Q: What does r2SCAN with spin–orbit coupling give for NaAc(CN2)2 (I422)?
A: The valence-band spin splitting is 86 meV, the SOC-induced conduction-band spin splitting is 2 meV and the SOC-induced spin-splitting parameter α (conduction band) is 0.11 eV Å.

Task: estimate the r2SCAN with spin–orbit coupling result for cubic HfMg₆O₈ (Fm3̄m).
Answer: valence-band spin splitting 0.00 meV, coefficient α of the SOC-induced valence-band spin splitting 0.00 eV Å, SOC-induced conduction-band spin splitting 0.00 meV and SOC-induced spin-splitting parameter α (conduction band) 0.00 eV Å

Q: What does r2SCAN with spin–orbit coupling give for orthorhombic BiFO₆Ta₂ (Imma)?
A: The valence-band spin splitting is 0.00 meV, the coefficient α of the SOC-induced valence-band spin splitting is 0.00 eV Å, the SOC-induced conduction-band spin splitting is 0.00 meV and the SOC-induced spin-splitting parameter α (conduction band) is 0.00 eV Å.

Q: What does r2SCAN with spin–orbit coupling give for triclinic C₁₂H₁₂F₃NO₃S (P1)?
A: The valence-band spin splitting is 0.00 meV and the SOC-induced conduction-band spin splitting is 0.00 meV.

Task: estimate the r2SCAN with spin–orbit coupling result for rhombohedral BiLa₃Te₃ (R3̄).
Answer: valence-band spin splitting 0.00 meV, coefficient α of the SOC-induced valence-band spin splitting 0.00 eV Å, SOC-induced conduction-band spin splitting 0.00 meV and SOC-induced spin-splitting parameter α (conduction band) 0.00 eV Å

Q: What does r2SCAN with spin–orbit coupling give for monoclinic S₂Se₂Sn₃ (C2/m)?
A: The valence-band spin splitting is 0.00 meV, the coefficient α of the SOC-induced valence-band spin splitting is 0.00 eV Å, the SOC-induced conduction-band spin splitting is 0.00 meV and the SOC-induced spin-splitting parameter α (conduction band) is 0.00 eV Å.

Task: estimate the r2SCAN with spin–orbit coupling result for monoclinic F₆Ge₂Sr (C2/m).
Answer: valence-band spin splitting 0.00 meV, coefficient α of the SOC-induced valence-band spin splitting 0.00 eV Å, SOC-induced conduction-band spin splitting 0.00 meV and SOC-induced spin-splitting parameter α (conduction band) 0.00 eV Å

Task: estimate the r2SCAN with spin–orbit coupling result for rhombohedral SbF₃ (Swarts reagent) (R3̄).
Answer: valence-band spin splitting 0.00 meV, coefficient α of the SOC-induced valence-band spin splitting 0.00 eV Å, SOC-induced conduction-band spin splitting 0.00 meV and SOC-induced spin-splitting parameter α (conduction band) 0.00 eV Å